[r2SCAN] orthorhombic Ag2CdPbS2Se2 (Fmm2, #42), +1.2% shear strain between [100] and [010]: density of states within about 0.2 eV of the Fermi level = 0.090 states/eV per atom, energy relative to the unstrained cell = 0.073 meV/atom, shear stress = 0.073 GPa
[r2SCAN] tetragonal WTi4C5 (I4/m, #87): density of states within about 0.2 eV of the Fermi level = 0.263 states/eV per atom
[LDA] BeCu2SnTe4 (I-42m): density of states within about 0.2 eV of the Fermi level = 0.152 states/eV per atom
[r2SCAN] tetragonal Zr4AgZn (P4/mmm, #123): density of states within about 0.2 eV of the Fermi level = 0.761 states/eV per atom, Drude plasma energy (mean over directions) = 3.332 eV, Drude plasma energy (in the basal plane) = 3.511 eV, Drude plasma energy (along c) = 2.941 eV, resistivity times mean free path, ρλ (mean over directions) = 15.49 10⁻¹⁶ Ω m², resistivity times mean free path, ρλ (in the basal plane) = 13.96 10⁻¹⁶ Ω m²
[PBEsol+SOC] rhombohedral InPbSb2 (R-3m, #166): density of states within about 0.2 eV of the Fermi level = 0.580 states/eV per atom, mean Fermi velocity = 8.399 10⁵ m/s
[BEEF-vdW] rhombohedral AgAuSn (R-3m, #166): density of states within about 0.2 eV of the Fermi level = 0.317 states/eV per atom
[OFR2] Ca2AgIn (Fm-3m): density of states within about 0.2 eV of the Fermi level = 0.626 states/eV per atom, mean Fermi velocity = 6.671 10⁵ m/s
[r2SCAN+SOC] MnFeAl2 (P4/mmm): density of states within about 0.2 eV of the Fermi level = 0.569 states/eV per atom, largest spin moment on one atom = 2.684 μB, largest orbital moment on one atom, in size = 0.023 μB
[r2SCAN] Ta2AuZn (Cmm2): density of states within about 0.2 eV of the Fermi level = 0.566 states/eV per atom, mean Fermi velocity = 5.017 10⁵ m/s, Drude plasma energy (mean over directions) = 5.414 eV, resistivity times mean free path, ρλ (mean over directions) = 10.64 10⁻¹⁶ Ω m²
[optPBE-vdW] rhombohedral AuIn2Ag2Sb (R-3m, #166): density of states within about 0.2 eV of the Fermi level = 0.402 states/eV per atom
[r2SCAN] tetragonal Ru2Al3 (I4/mmm, #139), +1.12% shear strain between [100] and [001]: density of states within about 0.2 eV of the Fermi level = 0.244 states/eV per atom, energy relative to the unstrained cell = 0.675 meV/atom, shear stress = 1.419 GPa
[HSE06] cubic MgY3O (Pm-3m, #221) (remark: doubtful): density of states within about 0.2 eV of the Fermi level = 0.351 states/eV per atom
[LDA] cubic MnAu2Ga (Fm-3m, #225): density of states within about 0.2 eV of the Fermi level = 0.433 states/eV per atom, mean Fermi velocity = 7.416 10⁵ m/s, spin polarisation near the Fermi level = -17.28 %, largest spin moment on one atom = 3.679 μB
[LDA] tetragonal Rh5Ir (P4/mmm, #123): density of states within about 0.2 eV of the Fermi level = 1.233 states/eV per atom
[LDA] tetragonal In4GeS3 (I4/mmm, #139): density of states within about 0.2 eV of the Fermi level = 0.256 states/eV per atom
[WC] RhPd2In3 (P4/mmm): density of states within about 0.2 eV of the Fermi level = 0.470 states/eV per atom
[PBEsol] hexagonal LuIr (P63/mmc, #194): density of states within about 0.2 eV of the Fermi level = 0.953 states/eV per atom, mean Fermi velocity = 3.732 10⁵ m/s
[r2SCAN-L] SrAg2GaGe (Imm2), on the lattice of SrZn2GaGe: density of states within about 0.2 eV of the Fermi level = 0.359 states/eV per atom
[r2SCAN] tetragonal Nb2As (I4/mmm, #139): density of states within about 0.2 eV of the Fermi level = 0.659 states/eV per atom
[PBEsol] tetragonal HfMnAu4 (P4/mmm, #123), at 16 GPa: density of states within about 0.2 eV of the Fermi level = 0.424 states/eV per atom, spin polarisation near the Fermi level = 14.19 %, largest spin moment on one atom = 3.810 μB
[HISS] Ru2Al (P-3m1) (remark: not the ground state): density of states within about 0.2 eV of the Fermi level = 0.107 states/eV per atom, spin polarisation near the Fermi level = -16.53 %, largest spin moment on one atom = 1.719 μB
[LDA] tetragonal HfPdCuSn2 (I-4m2, #119): density of states within about 0.2 eV of the Fermi level = 0.368 states/eV per atom
[PBEsol] cubic CaPdAg4 (F-43m, #216), +0.5% biaxial strain in the (111) plane: density of states within about 0.2 eV of the Fermi level = 0.262 states/eV per atom, energy relative to the unstrained cell = 0.447 meV/atom, mean in-plane stress, positive in tension = 0.769 GPa
[WC] tetragonal LuPd2Ga2 (I4/mmm, #139): density of states within about 0.2 eV of the Fermi level = 0.605 states/eV per atom